DFT results

Sc2SeS2 in Fddd, no. 70; r²SCAN; density: 3.46 g/cm³; energy above competing phases: 1 meV/atom; cohesive energy: 5.42 eV/atom
Lu2C in R-3m, no. 166; r²SCAN; formation energy: -0.5 eV per atom
YAsP4(120) surface in P21/m, no. 11; r²SCAN; surface energy: 0.8 J/m²
beta-GaS; rev-vdW-DF2; formation energy: -0.7 eV per atom; vs observed: formation enthalpy = -196 kJ/mol